When an O atom (bonded to 2 In and 1 Zn; 2.56 Å from the defect) at an O vacancy holding one H (charge -1; as H on metal; the missing O was bonded to 3 In and 1 Zn; nearest metals In at 1.7 Å, Zn at 2.0 Å, In at 2.5 Å, In at 2.7 Å and In at 2.8 Å) in amorphous InGaZnO₄ with a low mass density of 5.53 g cm⁻³ is calculated with LAK on r2SCAN geometries (remark: such values missed their lab check; a learned potential made the glass; it may ionize in a larger cell; metals trap two of the electrons, and in HSE06 such forms are almost never as stable as charge +1), the ¹⁷O quadrupole coupling constant (C_Q) is 3.65 MHz. When an O atom (bonded to 4 Zn; 3.62 Å from the defect) at an O vacancy holding two H (charge +2; as one H on metal and a hydroxyl; the missing O was bonded to 2 Ga and 1 Zn; nearest metals Ga at 1.4 Å, Zn at 1.9 Å, Ga at 2.3 Å, Zn at 3.6 Å and Zn at 3.6 Å) in amorphous GaZnO_x (Ga/Zn = 1/5) is calculated with r²SCAN (remark: such values missed their lab check; a learned potential made the glass; includes a lasting rearrangement of the glass), the ¹⁷O quadrupole coupling constant (C_Q) is 1.72 MHz and the asymmetry ηQ of the quadrupole coupling tensor is 0.80. We ran HSE06 on r2SCAN geometries on an O atom (bonded to 2 In, 1 Ga and 1 Zn; 2.94 Å from the defect) at an O vacancy (charge 0; the missing O was bonded to 1 Ga and 3 Zn; nearest metals Zn at 1.5 Å, Zn at 1.6 Å, Zn at 1.6 Å, Ga at 2.7 Å and In at 3.5 Å) in amorphous In-Ga-Zn-O (In:Ga:Zn = 1:2:1) (remark: such values missed their lab check; a learned potential made the glass) and found that its ¹⁷O quadrupole coupling constant (C_Q) is -2.97 MHz. When an O atom (bonded to 1 In and 3 Zn; 3.56 Å from the defect) at an O vacancy holding one H (charge +1; as H on metal; the missing O was bonded to 4 Zn; nearest metals Zn at 1.9 Å, Zn at 2.0 Å, Zn at 2.0 Å, Zn at 2.8 Å and Zn at 3.1 Å) in amorphous InZnO_x (In/Zn = 1/5) is calculated with r²SCAN (remark: such values missed their lab check; a learned potential made the glass; the sign means little, as η is near 1), the ¹⁷O quadrupole coupling constant (C_Q) is -2.28 MHz and the asymmetry ηQ of the quadrupole coupling tensor is 0.99. We ran LAK on r2SCAN geometries on an O atom (bonded to 4 In at 2.15 to 2.34 Å) in amorphous In-Zn oxide (In:Zn = 5:1) (defect-free, quenched sample 2) (remark: such values missed their lab check; a learned potential made the glass) and found that its ¹⁷O quadrupole coupling constant (C_Q) is 3.06 MHz. When an O atom (bonded to 3 In and 1 Ga; 2.65 Å from the defect) at interstitial H (charge +1; as a hydroxyl; nearest metals In at 2.7 Å, Ga at 2.7 Å, In at 2.8 Å, In at 2.8 Å and Ga at 3.2 Å) in amorphous In-Ga-Zn-O (In:Ga:Zn = 4:2:3) is calculated with r²SCAN (remark: such values missed their lab check; a learned potential made the glass), the ¹⁷O quadrupole coupling constant (C_Q) is -2.80 MHz and the asymmetry ηQ of the quadrupole coupling tensor is 0.31. We ran r²SCAN on an O atom (bonded to 1 In, 1 Ga and 1 Zn; 3.39 Å from the defect) at interstitial H (charge -1; as a hydroxyl; nearest metals Ga at 2.5 Å, Ga at 2.7 Å, In at 2.8 Å, In at 3.0 Å and Ga at 3.2 Å) in amorphous In-Ga-Zn-O (In:Ga:Zn = 2:3:1) (remark: such values missed their lab check; a learned potential made the glass; it may ionize in a larger cell; metals trap two of the electrons, and in HSE06 such forms are almost never as stable as charge +1) and found that its ¹⁷O quadrupole coupling constant (C_Q) is 3.47 MHz and its asymmetry ηQ of the quadrupole coupling tensor is 0.16. We ran r²SCAN on an O atom (neighbours Ga at 1.80 Å (which has 4 O), Zn at 1.89 Å (4 O), Zn at 1.93 Å (4 O); 3.23 Å from the defect) at interstitial H (charge -1; as H on metal; nearest metals Ga at 1.6 Å, Ga at 2.1 Å, Ga at 2.9 Å, Zn at 3.1 Å and Zn at 3.2 Å) in amorphous Ga-Zn oxide (Ga:Zn = 2:1) (remark: such values missed their lab check; a learned potential made the glass; usually not the lowest form at this charge; includes a lasting rearrangement of the glass) and found that its ¹⁷O quadrupole coupling constant (C_Q) is 5.22 MHz and its asymmetry ηQ of the quadrupole coupling tensor is 0.38. We ran LAK on r2SCAN geometries on an O atom (bonded to 2 In, 1 Ga and 1 Zn; to 1 In, 1 Ga and 2 Zn without the defect; 3.28 Å from the defect) at interstitial H (charge -1; as a hydroxyl; nearest metals Ga at 2.4 Å, Zn at 2.4 Å, Zn at 2.6 Å, Zn at 2.7 Å and Zn at 2.9 Å) in amorphous In-Ga-Zn oxide (In:Ga:Zn = 2:1:2) (remark: such values missed their lab check; a learned potential made the glass; metals trap two of the electrons, and in HSE06 such forms are almost never as stable as charge +1; includes a lasting rearrangement of the glass) and found that its ¹⁷O quadrupole coupling constant (C_Q) is 3.27 MHz. When an O atom (bonded to 4 In; 2.68 Å from the defect) at an O vacancy holding one H (charge +1; as H on metal; the missing O was bonded to 1 In and 2 Ga; nearest metals Ga at 1.8 Å, In at 2.0 Å, Ga at 2.7 Å, Ga at 3.0 Å and In at 3.2 Å) in amorphous InGaO_x (In/Ga = 1/1) is calculated with LAK on r2SCAN geometries (remark: such values missed their lab check; a learned potential made the glass), the ¹⁷O quadrupole coupling constant (C_Q) is 1.79 MHz. When an O atom (neighbours In at 2.06 Å (which has 5 O), In at 2.08 Å (4 O), In at 2.11 Å (5 O); 2.64 Å from the defect) at interstitial H (charge -1; as H on metal; nearest metals In at 1.9 Å, In at 2.2 Å, In at 2.6 Å, In at 3.2 Å and In at 3.3 Å) in amorphous In-Ga-Zn-O (In:Ga:Zn = 10:1:1) is calculated with HSE06 on r2SCAN geometries (remark: such values missed their lab check; a learned potential made the glass; usually not the lowest form at this charge), the ¹⁷O quadrupole coupling constant (C_Q) is 5.80 MHz and the asymmetry ηQ of the quadrupole coupling tensor is 0.71. When an O atom (bonded to 2 In, 1 Ga and 1 Zn; 3.36 Å from the defect) at an O vacancy (charge 0; the missing O was bonded to 1 In, 1 Ga and 1 Zn; nearest metals Ga at 1.4 Å, In at 1.8 Å, Zn at 2.0 Å, In at 3.6 Å and In at 3.8 Å) in amorphous In-Ga-Zn oxide (In:Ga:Zn = 2:1:1) is calculated with LAK on r2SCAN geometries (remark: such values missed their lab check; a learned potential made the glass), the ¹⁷O quadrupole coupling constant (C_Q) is 0.89 MHz. We ran r²SCAN on an O atom (bonded to 4 In; 3.23 Å from the defect) at an O vacancy (charge +2; the missing O was bonded to 4 In; nearest metals In at 2.1 Å, In at 2.2 Å, In at 2.3 Å, In at 2.7 Å and In at 3.5 Å) in amorphous In2O3 (remark: such values missed their lab check; a learned potential made the glass; the structure isn't a minimum in HSE06; includes a lasting rearrangement of the glass; the sign means little, as η is near 1) and found that its ¹⁷O quadrupole coupling constant (C_Q) is 2.48 MHz and its asymmetry ηQ of the quadrupole coupling tensor is 0.94. We ran HSE06 on r2SCAN geometries on an O atom (bonded to 1 In and 3 Zn at 1.91 to 2.15 Å) in amorphous InZnO_x (In/Zn = 1/3) (pristine structure from quench run 2) (remark: such values missed their lab check; a learned potential made the glass; the sign means little, as η is near 1) and found that its ¹⁷O quadrupole coupling constant (C_Q) is -1.63 MHz. We ran LAK on r2SCAN geometries on an O atom (bonded to 1 In and 3 Zn; 3.78 Å from the defect) at an O vacancy (charge +2; the missing O was bonded to 2 In and 2 Zn; nearest metals Zn at 2.3 Å, In at 2.4 Å, Zn at 2.5 Å, In at 2.6 Å and Zn at 3.0 Å) in amorphous In-Ga-Zn-O (In:Ga:Zn = 5:1:6) (remark: such values missed their lab check; a learned potential made the glass) and found that its ¹⁷O quadrupole coupling constant (C_Q) is -1.49 MHz. When an O atom (of a hydroxyl; neighbours In at 2.19 Å (which has 6 O), In at 2.29 Å (6 O), In at 2.33 Å (6 O); H at 0.992 Å; 0.99 Å from the defect) at interstitial H (charge +1; as a hydroxyl; nearest metals In at 2.7 Å, In at 2.8 Å, In at 2.8 Å, In at 3.0 Å and In at 3.0 Å) in amorphous InGaO_x (In/Ga = 3/1) is calculated with HSE06 on r2SCAN geometries (remark: such values missed their lab check; a learned potential made the glass; includes a lasting rearrangement of the glass), the ¹⁷O quadrupole coupling constant (C_Q) is -4.79 MHz and the asymmetry ηQ of the quadrupole coupling tensor is 0.10. We ran r²SCAN on an O atom (bonded to 2 In and 2 Ga; to 3 In and 1 Ga without the defect; 2.94 Å from the defect) at interstitial H (charge -1; as a hydroxyl; nearest metals Zn at 2.2 Å, In at 2.4 Å, In at 2.6 Å, In at 2.7 Å and Ga at 3.0 Å) in amorphous In-Ga-Zn oxide (In:Ga:Zn = 3:1:2) (remark: such values missed their lab check; a learned potential made the glass; metals trap two of the electrons, and in HSE06 such forms are almost never as stable as charge +1) and found that its ¹⁷O quadrupole coupling constant (C_Q) is 4.53 MHz and its asymmetry ηQ of the quadrupole coupling tensor is 0.22. When an O atom (bonded to 1 In and 3 Zn; 2.77 Å from the defect) at interstitial H (charge +1; as a hydroxyl; nearest metals Zn at 2.4 Å, Zn at 2.6 Å, Zn at 2.6 Å, In at 2.7 Å and Zn at 2.8 Å) in amorphous InZnO_x (In/Zn = 1/2) is calculated with LAK on r2SCAN geometries (remark: such values missed their lab check; a learned potential made the glass), the ¹⁷O quadrupole coupling constant (C_Q) is 2.28 MHz. When an O atom (bonded to 3 In and 1 Ga; to 3 In without the defect; 2.58 Å from the defect) at interstitial H (charge -1; as H on metal; nearest metals In at 1.8 Å, In at 2.2 Å, Ga at 2.3 Å, In at 2.6 Å and Ga at 3.5 Å) in amorphous In-Ga oxide (In:Ga = 2:1) is calculated with HSE06 on r2SCAN geometries (remark: such values missed their lab check; a learned potential made the glass; usually not the lowest form at this charge), the ¹⁷O quadrupole coupling constant (C_Q) is 3.12 MHz. When an O atom (bonded to 2 In and 1 Ga; 1.77 Å from the defect) at interstitial H (charge +1; as a hydroxyl; nearest metals Ga at 2.4 Å, In at 2.6 Å, In at 2.6 Å, In at 2.9 Å and Ga at 3.2 Å) in amorphous In-Ga-Zn-O (In:Ga:Zn = 4:1:1) is calculated with HSE06 on r2SCAN geometries (remark: such values missed their lab check; a learned potential made the glass), the ¹⁷O quadrupole coupling constant (C_Q) is 3.78 MHz. We ran r²SCAN on an O atom (bonded to 2 In and 1 Ga at 1.84 to 2.29 Å) in amorphous In-Ga-Zn-O (In:Ga:Zn = 5:1:3) (pristine structure from quench run 1) (remark: such values missed their lab check; a learned potential made the glass) and found that its ¹⁷O quadrupole coupling constant (C_Q) is -3.11 MHz and its asymmetry ηQ of the quadrupole coupling tensor is 0.72. When an O atom (bonded to 3 Ga; 3.21 Å from the defect) at interstitial H (charge -1; as a hydroxyl; nearest metals Ga at 2.4 Å, Ga at 2.5 Å, Ga at 2.5 Å, Ga at 2.6 Å and Ga at 2.9 Å) in amorphous Ga2O3 is calculated with r²SCAN (remark: such values missed their lab check; a learned potential made the glass; metals trap two of the electrons, and in HSE06 such forms are almost never as stable as charge +1), the ¹⁷O quadrupole coupling constant (C_Q) is 5.04 MHz and the asymmetry ηQ of the quadrupole coupling tensor is 0.19. We ran r2SCAN with semicore states on an O atom (bonded to 2 In and 2 Zn at 2.01 to 2.49 Å) in amorphous In-Ga-Zn-O (In:Ga:Zn = 2:1:3) (pristine structure from quench run 1) (remark: such values missed their lab check; a learned potential made the glass) and found that its ¹⁷O quadrupole coupling constant (C_Q) is -2.81 MHz.